α-cristobalite SiO2(101) with 4.9 single silanols per nm², reaction O-SiMe3* + AlMe3 → O-AlMe2* + SiMe4 (inhibitor's displacement; following O-H* + SiMe3(NMe2) → O-SiMe3* + HNMe2; the grafted Si is bonded to one O of the surface), 1.63 nm² cell
functional: r2SCAN+rVV10
remark: not checked against measurements
activation energy with respect to the adsorbed reactant: 2.16 eV
TS energy vs. separated reactants: 0.97 eV
activation energy of the reverse reaction starting from the adsorbed products: 2.34 eV

alpha-aluminium oxide, Mo replacing Al ($\mathrm{Mo_{Al}}$), each chemical potential set to the energy per atom of the pure element
functional: rev-vdW-DF2 with HSE06 band edges
remark: not checked against measurements
formation energy with the Fermi level at midgap: 6.02 eV
favoured charge state with the Fermi energy at the middle of the band gap: 0.00 e

am-InGaZnO$_4$, Ga atom (bonded to 5 O; 3.43 Å from the defect) at an O vacancy (charge 0; the missing O was bonded to 1 In, 1 Ga and 1 Zn; nearest metals In at 1.6 Å, Ga at 1.6 Å, Zn at 2.7 Å, Zn at 3.1 Å and Ga at 3.4 Å)
functional: HSE06 on r2SCAN geometries
remark: such values missed their lab check; a learned potential made the glass; the sign means little, as η is near 1
C_Q(⁷¹Ga): 11.0 MHz

monoclinic HfO$_2$($\bar{1}$11) hydroxylated to 2.3 bridged and 2.3 terminal OH groups/nm², C atom (bonded to 3 H and Si; one of 3 alike) of intact adsorbed SiMe3(NMe2), 0.76 nm⁻² coverage
functional: r2SCAN+rVV10
d_C-H: 1.09 Å
d_C-Si: 1.88 Å
height above the topmost non-hydrogen atom of the adsorbate-free surface: 3.7 Å

diamond cubic elemental silicon in Fd$\bar{3}$m, Al on a lattice site complexed with the Cr interstitial ($\mathrm{Al_{Si}}$–$\mathrm{Cr_{i}}$), charge +1, spin 2, about Cs symmetry, nucleus: Cr with 1 Al at 2.48 Å and 9 Si at 2.53 to 2.83 Å, part of the defect and with the most spin
functional: hybrid DFT (HSE06)
remark: transition-metal guests' couplings missed their lab check; the orbital term is left out, and may be large
smallest-magnitude principal value of the ⁵³Cr hyperfine tensor: 11.2 MHz
second-strongest principal component of the chromium-53 hyperfine interaction: 20.7 MHz
largest-magnitude principal value of the ⁵³Cr hyperfine tensor: 20.8 MHz
core contribution to the hyperfine constant A$_{iso}$(⁵³Cr): 49.4 MHz

SiBr$_2$Cl$_2$(a) → SiBr$_2$Cl(a) + Cl(a) on the Si-terminated (10$\bar{1}$2) face of TaSi$_2$
functional: harmonic transition-state theory on RPBE//rev-vdW-DF2
remark: the reactant is unbound in this method, so this means little
log10 k$_{fwd}$ (s⁻¹) at 200 °C: 2.5
log10 k$_{fwd}$ (s⁻¹) at 300 °C: 4.2
log10 k$_{fwd}$ (s⁻¹) at 400 °C: 5.4

cyclo[C(CHC)CHCHCHCH]* → cyclo[C(CC)CHCHCHCH]* + H* on Mo(110)
functional: rev-vdW-DF2
remark: this method missed its lab check
E$_{TS}$ − E$_{IS}$, with the adsorbed reactant as initial state: 0.79 eV

beta-trisilicon tetranitride, Ge replacing N ($\mathrm{Ge_{N}}$), charge 0, spin 1/2, on the N site with 3 Si at a mean 1.73 Å, about C3h symmetry, nucleus: N with 3 Si at 1.71 to 1.74 Å, 3.04 Å from the atom with the most spin, mean of 6 alike
functional: r2SCAN on HSE06 geometries
remark: this charge is never the stable one; in a test radical the isotropic part was over 25% off the all-electron value
¹⁴N Fermi contact hyperfine constant: 5.72 MHz
nitrogen-14 anisotropic hyperfine parameter (A∥ − a)/2: 0.86 MHz

Ru(0001) (clean surface), reaction SiMe2Cl2 → SiC2H6* + Cl* + Cl* (SiMe2Cl2 = dichlorodimethylsilane), 1.01 nm² supercell
functional: r2SCAN+rVV10
transition-state Bader charge of the reacting Si atom: 2.75 e

bare W(110), reaction butanal → C4H7O* + H* (by C-H scission), 1.13 nm² cell
functional: r2SCAN+rVV10
d$_{TS}$(C–H) of the bond cleaved in the reaction: 1.56 Å
TS imaginary frequency (lower bound): 949 1/cm
zero-point correction to the activation energy measured from the separated reactants: -0.17 eV

otherwise clean Si$_{0.5}$Ge$_{0.5}$(001)-(2×1) coherently strained to Si (−2.0% strain), reaction H* + H* → H2(g) (recombinative desorption) at neighbouring atoms of two dimers in one row (Ge-H and Ge-H), 2.36 nm² surface cell
functional: r2SCAN+rVV10
remark: not checked against measurements; a state with two lone dangling bonds may have a lower, spin-polarized form; one random arrangement of the alloy
net reaction energy to the desorbed, separated products: 1.00 eV
ΔE$_{rxn}$ (adsorbed products, before desorption): 0.92 eV
energy of desorption of the gaseous product: 0.07 eV

reaction Mo(CO)6* → Mo(CO)5* + CO* on Si-terminated tetragonal MoSi2(112) precovered with 2.4 Cl per nm², surface cell area 1.65 nm²
functional: rev-vdW-DF2
remark: this method puts whole depositions too far uphill
reaction energy for separately adsorbed reactants and products: -0.69 eV

H-covered 4H-SiC(0001) with one adatom bound to each topmost Si, etch step (*C)3SiH + HCl(g) → (*C)2SiHCl + *CH (HCl breaking the Si-C back bond), 0.98 nm² surface cell
functional: RPBE//r2SCAN+rVV10
remark: not checked against measurements; on the hexagonally stacked one of this polytype's two terraces
reactant adsorption energy (negative if bound): 0.04 eV
reaction energy from separated reactants to product: 1.72 eV